First-principles data

adsorbate-free monoclinic HfO2(001) surface, ordered monolayer of the thiol C12H23F3S (R-SH → RS* + H*, R = 12,12,12-trifluorododecyl, H* on a surface anion) by BEEF-vdW on rev-vdW-DF2 geometries (remark: this kind of calculation missed its lab check; at one density or more, includes a rearrangement of the surface) => packing density with the lowest energy per molecule (out of 2.53 and 3.79) 2.53 molecules/nm²
alpha-phase Al2O3 with a clean exposed (0001) plane, ordered monolayer of the thiol C6H6S (R-SH → RS* + H*, R = phenyl, H* on a surface anion) by optB88-vdW on rev-vdW-DF2 geometries (remark: this kind of calculation missed its lab check) => packing density with the lowest energy per molecule (out of 2.56, 3.41 and 5.11) 2.56 molecules/nm²
bare Cu(100) substrate, ordered monolayer of the thiol C12H23F3S (R-SH → RS* + ½ H2, R = 12,12,12-trifluorododecyl) by BEEF-vdW on rev-vdW-DF2 geometries (remark: this kind of calculation missed its lab check; without the metal adatoms that real thiolates bind) => packing density with the lowest energy per molecule (out of 3.16, 3.94 and 4.51) 4.51 molecules/nm²
adsorbate-free monoclinic WO3(001) surface, ordered monolayer of the thiol C6H6S (R-SH → RS* + H*, R = phenyl, H* on a surface anion) by optB88-vdW on rev-vdW-DF2 geometries (remark: this kind of calculation missed its lab check; at one density or more, protons moved, so the layer isn't quite the equation's product) => packing density with the lowest energy per molecule (out of 1.84 and 3.69) 3.69 molecules/nm²
bare Mo(110), ordered monolayer of the phosphonic acid C10H6F17O3P (R-PO(OH)2 → RPO3H* + ½ H2, R = 1H,1H,2H,2H-perfluorodecyl) by rev-vdW-DF2 (remark: this kind of calculation missed its lab check) => packing density with the lowest energy per molecule (out of 2.38, 2.86 and 3.58) 3.58 molecules/nm²
bare TiN(100), ordered monolayer of the amine C6H7N (R-NH2 → RNH2*, R = phenyl) by BEEF-vdW on rev-vdW-DF2 geometries (remark: this kind of calculation missed its lab check) => packing density with the lowest energy per molecule (out of 3.2, 3.74 and 4.48) 3.20 molecules/nm²
bare Co(0001) substrate, ordered monolayer of the carboxylic acid C12H24O2 (R-COOH → RCOO* + ½ H2, R = undecyl) by BEEF-vdW on rev-vdW-DF2 geometries (remark: this kind of calculation missed its lab check) => packing density with the lowest energy per molecule (out of 3.81, 4.76 and 5.44) 4.76 molecules/nm²
bare Ru(0001) substrate, ordered monolayer of the thiol C12H23F3S (R-SH → RS* + ½ H2, R = 12,12,12-trifluorododecyl) by optB88-vdW on rev-vdW-DF2 geometries (remark: this kind of calculation missed its lab check) => packing density with the lowest energy per molecule (out of 3.17, 3.97 and 4.54) 3.17 molecules/nm²
bare W(110), ordered monolayer of the phosphonic acid C8H19O3P (R-PO(OH)2 → RPO3H* + ½ H2, R = octyl) by BEEF-vdW on rev-vdW-DF2 geometries (remark: this kind of calculation missed its lab check) => packing density with the lowest energy per molecule (out of 3.54, 4.04 and 4.72) 4.72 molecules/nm²
α-quartz SiO2(0001) with 9.7 geminal silanols per nm², ordered monolayer of the aminosilane C8H21NSi (O-H* + R-SiMe2(NMe2) → O-SiMe2R* + HNMe2, R = butyl) by rev-vdW-DF2 (remark: this kind of calculation missed its lab check) => packing density with the lowest energy per molecule (out of 1.95, 2.44 and 3.25) 1.95 molecules/nm²
bare monoclinic ZrO2(-111), ordered monolayer of the phosphonic acid C10H6F17O3P (R-PO(OH)2 → RPO3H* + H*, R = 1H,1H,2H,2H-perfluorodecyl, H* on a surface anion) by optB88-vdW on rev-vdW-DF2 geometries (remark: this kind of calculation missed its lab check; at one density or more, protons moved, so the layer isn't quite the equation's product) => packing density with the lowest energy per molecule (out of 2.25 and 3.38) 2.25 molecules/nm²
clean (111) facet of Cu2O, ordered monolayer of the thiol C12H23F3S (R-SH → RS* + H*, R = 12,12,12-trifluorododecyl, H* on a surface anion) by BEEF-vdW on rev-vdW-DF2 geometries (remark: this kind of calculation missed its lab check; a non-stoichiometric surface may be more stable; at one density or more, includes a rearrangement of the surface) => packing density with the lowest energy per molecule (out of 2.15 and 3.23) 3.23 molecules/nm²